At the r2SCAN level, Ta₇Fe₆ (No. 166) shows a ⟨ε2^inter⟩ (λ = 800–2500 nm) of 61.2, a ⟨σ_abs⟩/V over the 700–1350 nm band for a small sphere in H₂O of 3.64 μm² per μm³ and a ⟨σ_abs⟩/V over the 400–700 nm band for a small sphere in H₂O of 11.5 μm² per μm³.
At the G₀W₀@r²SCAN, before the exciton level, Sr₆Y₂Al₄O₁₅ (No. 5) shows a calculated Eg (G0W0, no excitonic correction) of 6.63 eV.
At the r2SCAN level, OsAl (Pm-3m) shows a cell volume per atom of 13.5 A^3/atom.
According to r²SCAN+rVV10, Rb₂PaF₇ (No. 15) has a ΔEf of -3.80 eV per atom.
According to r²SCAN, for the best-conducting or the mean polarisation, β1-trinickel silicide (remark: above a zero of ε1 at 0.23 eV that is too damped to count) has a first plasmon energy Ep (best-conducting or mean polarisation) of 20.31 eV.
At the HSE06 level, Th₂N₂Se (No. 164) shows a calculated bandgap of 2.34 eV.
At the r2SCAN level, a (010)-oriented CuTiPS₅ surface (No. 2) shows a surface energy γ of 0.03 J/m².
According to r2SCAN, Ho₄GeSi₃ (No. 25) has a cell volume per atom of 21.4 A^3/atom.
At the derived from AMSET without the carriers' screening of phonons (r²SCAN's bands fitted to HSE06's, with spin-orbit coupling), and from the phonons' Boltzmann equation (r²SCAN+rVV10) level, ZnAl₂Se₂S₂ (No. 5) shows a p-type zT_max at 600 K with κ_lat extrapolated from 300 K of 0.104.
At the r²SCAN+rVV10 level, CuSb (No. 194) shows a cell volume per atom of 19.0 A^3/atom.
At the r2SCAN level, the (2-1-12) surface of Ni2Se3 (P-31c) shows a surface energy γ of 0.49 J/m².
According to r2SCAN, a (110)-oriented FeCrTeO₆ surface (No. 102) has a valence band maximum below the vacuum level of 6.80 eV.